| formula | space group | system | functional | remark | total spin moment per cell [μB] | max. atomic spin moment m_s [μB] |
|---|---|---|---|---|---|---|
| ε-molybdic anhydride | - | H at the O position (H(O)) (site 2 of 3), substitution level 1/24 | rVV10 | doubtful: the moment doesn't fit the electron count, so bands are partly filled on this k-mesh | 0.556 | 0.064 |
| vacancy-ordered double perovskite cesium hexabromostannate(IV) | #225 | neutral missing Sn atom (v(Sn)), 36-atom simulation cell | DFT-PBEsol | doubtful: the run may have ended in a false, metastable or unconverged electronic or spin state | 4.002 | 0.589 |
| GeSi2N4 | Pm | neutral Ge vacancy (site 1 of 2), 42-atom cell | DFT-r2SCAN | - | 4 | 0.792 |
| delafossite CuRhO2 | R-3m | Pd substituting for Rh, 25% Pd | DFT-r2SCAN | doubtful | 1 | 0.662 |